DFT results

Compound  Symmetry  Case  Functional  Remark  Result  lab value
hexagonal trilithium phosphide  -  (0001) face  DFT-r2SCAN  -  surface energy 0.52 J/m²  -
Cl₅K  P-1, No. 2  (010) face  r2SCAN+rVV10  -  surface energy 0.13 J/m²  -
O₄Sn₂Ti  Pbam, No. 55  non-spin-polarized  r2SCAN+rVV10  -  energy of formation -2.26 eV per atom  -
Fe₅Si₃Zr  P2₁/m, No. 11  (10-2) face  DFT-r2SCAN  -  surface energy 2.17 J/m²  -
IrO₆Sr₄  R-3c, No. 167  -  r2SCAN, for its lowest face  -  surface energy 0.90 J/m²; ionisation energy of the face 2.41 eV  -
CHf₂Tl  P6₃/mmc, No. 194  -  DFT-r2SCAN  -  volume 17.8 Å³ per atom  -
GeHo₃LiS₇  P6₃, No. 173  (10-10) face  DFT-r2SCAN  -  surface energy 0.69 J/m²  -
Na₂Pb₃S₄  C2/m, No. 12  temperature: 300  Boltzmann equation in r2SCAN+rVV10  -  mean lattice thermal conductivity at 300 K by the Boltzmann equation in r2SCAN 1.01 W/(m K); lattice thermal conductivity in its worst direction at 300 K by the Boltzmann equation in r2SCAN 0.68 W/(m K); ratio of the best direction's lattice thermal conductivity to the worst's at 300 K by the Boltzmann equation in r2SCAN 1.87; mean width of the phonons, as a share of their frequency, at 300 K by the Boltzmann equation in r2SCAN 7.39 %; share of the lattice thermal conductivity that is tunnelling between modes at 300 K by the Boltzmann equation in r2SCAN 27.55 %  -
F₅K₂Mo  C2/c, No. 15  -  the RPA on the spins' coupling (on r2SCAN+U's orbitals)  -  lead of parallel spins by the RPA -6 meV per magnetic atom; coupling across one anion by the RPA -3.0 meV  -
Ca₂In₈Ir  P4/mmm, No. 123  (101) face  DFT-r2SCAN  -  surface energy 0.78 J/m²  -
InPS₄  I-4, No. 82  -  DFT-r2SCAN  -  density 3.04 g/cm³; energy above competing phases -7 meV/atom; cohesive energy 3.43 eV/atom  density 3.16 g/cm³ (tetragonal)
normal spinel magnesium thioindate  -  -  r2SCAN+rVV10  -  net moment 0.00 μB per atom  -
HfZrSeS5  Pm  -  the RPA on formation and cohesion (on r2SCAN's orbitals)  -  cohesive energy by the RPA 4.89 eV per atom  -
Ba₃Nb₂O₇  I4/mmm, No. 139  -  DFT-r2SCAN  -  energy of formation -3.07 eV per atom  -
olivine-type Mn₂S₄Si  -  -  DFT-r2SCAN  -  net moment 0.00 μB per atom  -
orthorhombic O₃VY  -  -  r2SCAN+U  -  density 5.53 g/cm³; energy above competing phases -48 meV/atom  -
α-dimagnesium silicate  -  -  DFT-r2SCAN  -  energy of formation -3.08 eV per atom  formation enthalpy -2174 kJ/mol, or -3.2189 eV/atom (298 K)
Mg14AlBi  P-6m2  (0001) surface  DFT (LDA)  -  surface energy 0.57 J/m²  -
Co₂MnSi  Imm2, No. 44  (112) face  DFT-r2SCAN  -  surface energy 1.94 J/m²  -
Al₂MnTe₄  I-42m, No. 121  -  r2SCAN+rVV10  -  energy of formation -0.54 eV per atom  -
perovskite samarium orthochromite  -  -  r2SCAN+U  -  density 7.34 g/cm³; energy above competing phases -101 meV/atom  density 7.352 g/cm³ (perovskite, from unit-cell volume)
Cu₂F₁₂Ra₂V  P-1, No. 2  -  r2SCAN+U  the magnetic order is undecided  net moment 0.06 μB per atom  -
FeGe₂Sc  Pbam, No. 55  -  DFT-r2SCAN  -  net moment 0.00 μB per atom  -
Al₂Ga₄O₉  P-3c1, No. 165  -  DFT-r2SCAN  -  energy of formation -2.47 eV per atom  -